First-principles data

When monoclinic MoTa$_{2}$Zr$_{2}$C$_{5}$ (C2/m) is calculated with rev-vdW-DF2, the average DOS within approximately ±0.4 eV of the Fermi level is 0.298 states/eV per atom. We ran DFT (PBEsol) on tetragonal Sn$_{9}$Y$_{2}$Sr (P4/mmm) and found that its average DOS within approximately ±0.4 eV of the Fermi level is 0.469 states/eV per atom. When A15 W is calculated with DFT (r2SCAN) (remark: doubtful), the average DOS within approximately ±0.4 eV of the Fermi level is 0.358 states/eV per atom. When a neutral iridium monovacancy (site 4 of 4) in tetragonal Ir$_{9}$Ta$_{2}$Zr (P4/mmm) (periodic cell with 24 atoms) is calculated with hybrid DFT (HSE06), the average DOS within approximately ±0.4 eV of the Fermi level is 0.409 states/eV per atom. We ran DFT (r2SCAN) on Ba2Sn2S5O (I4/mmm) (remark: doubtful) and found that its average DOS within approximately ±0.4 eV of the Fermi level is 0.344 states/eV per atom. When a copper atom occupying an iron lattice site in triclinic Rh$_{2}$FeSe$_{4}$ (P$\bar{1}$) (1 in every 4 substituted) is calculated with DFT (PBEsol), the average DOS within approximately ±0.4 eV of the Fermi level is 0.578 states/eV per atom, the spin polarisation near the Fermi level is -1.62 %, the total spin moment per cell is 1.631 μ_B and the largest on-site spin moment is 1.535 μ_B. When tetragonal Pd$_{5}$PtAs (P4/mmm) is calculated with DFT (PBEsol), the average DOS within approximately ±0.4 eV of the Fermi level is 0.837 states/eV per atom. We ran DFT (r2SCAN) on B substituting for O (5-fold site) in Ca5Ir3O12 (P-62m) (1 in 24) (remark: doubtful: the average over energy may be far from the value at the Fermi level itself, and can even change the other way) and found that its average DOS within approximately ±0.4 eV of the Fermi level is 0.504 states/eV per atom. When a neutral carbon monovacancy (next to 3 Ta and 3 W) in rhombohedral Ta$_{2}$WTi$_{2}$C$_{5}$ (R3m) (periodic cell with 40 atoms) is calculated with hybrid DFT (HSE06), the average DOS within approximately ±0.4 eV of the Fermi level is 0.268 states/eV per atom. When a neutral Al interstitial in Ti4AlAsN2 (P-6m2) (32-atom cell) is calculated with SG4, the average DOS within approximately ±0.4 eV of the Fermi level is 0.488 states/eV per atom. When a neutral titanium-on-tantalum antisite (next to 12 Co, 2 Ta and 2 Ti) in orthorhombic Co$_{8}$NbTa$_{2}$Ti (Pmm2) (periodic cell with 24 atoms) is calculated with TM, the average DOS within approximately ±0.4 eV of the Fermi level is 1.469 states/eV per atom, the spin polarisation near the Fermi level is -22.67 %, the total spin moment per cell is 8.093 μ_B and the largest on-site spin moment is 0.716 μ_B. We ran DFT (PBEsol) on a scandium atom occupying an yttrium lattice site in rhombohedral Y$_{3}$LaCa$_{3}$Te$_{8}$ (R$\bar{3}$m) (1 in every 6 substituted) and found that its average DOS within approximately ±0.4 eV of the Fermi level is 0.335 states/eV per atom. We ran HISS on a neutral palladium-on-selenium antisite in rhombohedral Pd$_{3}$Se$_{2}$ (R32) (periodic cell with 45 atoms) and found that its average DOS within approximately ±0.4 eV of the Fermi level is 0.362 states/eV per atom. When a nickel atom occupying a copper lattice site in rhombohedral CuLaO$_{3}$ (1 in every 8 substituted) is calculated with DFT (r2SCAN), the average DOS within approximately ±0.4 eV of the Fermi level is 0.231 states/eV per atom. We ran hybrid DFT (HSE06) on a mercury atom occupying a gallium lattice site in hexagonal GaPdLa (P$\bar{6}$m2) (1 in every 12 substituted) and found that its average DOS within approximately ±0.4 eV of the Fermi level is 0.602 states/eV per atom. We ran r²SCAN-L on orthorhombic GaIr$_{16}$Nb$_{4}$Y$_{8}$Si$_{11}$ (Imm2) and found that its average DOS within approximately ±0.4 eV of the Fermi level is 0.571 states/eV per atom. When trigonal Cu$_{4}$Pd$_{7}$Ti (P$\bar{3}$m1) is calculated with BEEF-vdW, the average DOS within approximately ±0.4 eV of the Fermi level is 0.635 states/eV per atom. We ran HSEsol on tetragonal Co$_{2}$Cr$_{2}$VTa$_{3}$ (I4mm) and found that its average DOS within approximately ±0.4 eV of the Fermi level is 0.616 states/eV per atom. When Zn substituting for Pt (next to 8 Pt and 4 Rh) in Rh3Pt5 (I4/mmm) (5% Zn) is calculated with hybrid DFT (HSE06), the average DOS within approximately ±0.4 eV of the Fermi level is 1.076 states/eV per atom. We ran DFT (PBEsol) on monoclinic Ni$_{4}$TiZrHfAs$_{4}$ (Pm) (remark: doubtful: the average over energy may be far from the value at the Fermi level itself, and can even change the other way) and found that its average DOS within approximately ±0.4 eV of the Fermi level is 0.411 states/eV per atom. When orthorhombic Ni$_{2}$Co$_{2}$TaZr$_{7}$ (Cmm2) is calculated with DFT (r2SCAN), the average DOS within approximately ±0.4 eV of the Fermi level is 1.068 states/eV per atom and the formation energy referenced to the Cmme phases of Ta$_{4}$CoNi and Zr$_{4}$CoNi is 12.08 meV atom⁻¹. We ran WC on SrCa2Pd2 (P4/mbm) and found that its average DOS within approximately ±0.4 eV of the Fermi level is 0.441 states/eV per atom. We ran DFT (PBEsol) on a gallium atom occupying a tin lattice site (site 5 of 7) in monoclinic BiSn$_{7}$Ni$_{6}$ (Pm) (1 in every 14 substituted) and found that its average DOS within approximately ±0.4 eV of the Fermi level is 0.454 states/eV per atom. We ran DFT (PBEsol) on a neutral gallium monovacancy (next to 2 Cu and 3 Ga) in tetragonal Ga$_{6}$CuSr (P4/mmm) (periodic cell with 32 atoms) and found that its average DOS within approximately ±0.4 eV of the Fermi level is 0.289 states/eV per atom.